- Y4AsS3 (space group #139): r2SCAN net spin moment 0.00 Bohr magnetons per atom
- AuAlTe2 (space group #72): r2SCAN+D4 net spin moment 0.00 Bohr magnetons per atom
- AgSbSe2 (space group Cmc21): r2SCAN+rVV10 net spin moment 0.00 Bohr magnetons per atom
- Cs2LiTlF6 (space group Fm-3m): r2SCAN net spin moment 0.00 Bohr magnetons per atom
- CsGaO2 (space group #65): r2SCAN net spin moment 0.00 Bohr magnetons per atom
- BaSb2S4 (space group #4): r2SCAN+rVV10 net spin moment 0.00 Bohr magnetons per atom
- KInBr4 (space group #40): r2SCAN+rVV10 net spin moment 0.00 Bohr magnetons per atom
- ZrHg3 (space group #221): r2SCAN+rVV10 net spin moment 0.00 Bohr magnetons per atom
- Ir3Si (space group #140): r2SCAN net spin moment 0.00 Bohr magnetons per atom
- Ni7FeO8 (space group #225): r2SCAN+U net spin moment 0.12 Bohr magnetons per atom
- Mg2AlB4 (space group #71): r2SCAN net spin moment 0.00 Bohr magnetons per atom
- BaSi4H2 (space group P-3m1): HSE06+D3 net spin moment 0.00 Bohr magnetons per atom
- Rb2LiPO4 (space group #36): r2SCAN net spin moment 0.00 Bohr magnetons per atom
- SrRhSi (space group #129): r2SCAN+rVV10 net spin moment 0.00 Bohr magnetons per atom
- ZnSi2O5 (space group #67): r2SCAN net spin moment 0.00 Bohr magnetons per atom
- CaICl (space group Pmn21): r2SCAN+rVV10 net spin moment 0.00 Bohr magnetons per atom
- FeRhIr4 (space group #12): r2SCAN net spin moment 0.00 Bohr magnetons per atom
- SbAsS3 (space group #5): r2SCAN+rVV10 net spin moment 0.00 Bohr magnetons per atom
- VRh (space group Cmmm): r2SCAN (remark: the magnetic order is undecided) net spin moment 0.00 Bohr magnetons per atom
- NbRh6Si4 (space group #187): r2SCAN net spin moment 0.00 Bohr magnetons per atom
- cubic LaCuO3: r2SCAN net spin moment 0.00 Bohr magnetons per atom
- RbCuS (space group Cmcm): r2SCAN+rVV10 net spin moment 0.00 Bohr magnetons per atom
- ordered Ga0.5Al0.5PS4 (space group #16): r2SCAN+D4 net spin moment 0.00 Bohr magnetons per atom
- Pt2H (space group Cm): r2SCAN+rVV10 net spin moment 0.00 Bohr magnetons per atom
- Bi12PoO20 (space group #197): r2SCAN net spin moment 0.00 Bohr magnetons per atom
- ReBe2 (space group P63/mmc): r2SCAN net spin moment 0.00 Bohr magnetons per atom
- Sr2AgAuGe2 (space group #187): PBE net spin moment 0.09 Bohr magnetons per atom
- SrZn2Sn2 (space group I4/mmm): PBEsol net spin moment 0.00 Bohr magnetons per atom
- MnSbTe2Br (space group #156): r2SCAN+rVV10 net spin moment 0.00 Bohr magnetons per atom
- MgGa2N2 (space group P63/mmc): HSE06 net spin moment 0.00 Bohr magnetons per atom
- NaHoTi2O6 (space group #6): r2SCAN (remark: 4f moments left out) net spin moment 0.00 Bohr magnetons per atom
- HgTaS2 (space group Pmc21): r2SCAN+rVV10 net spin moment 0.00 Bohr magnetons per atom